First-principles data

compound, space group, method, E_f [eV atom⁻¹], measured
TbMnO3, Pnma, BLYP, -2.8, -
wurtzite CdSe, P63mc, HSEsol, -0.7, "formation enthalpy -142 kJ/mol (α, 298.15 K, third-law evaluation of vapour pressures, Knudsen torsion effusion)"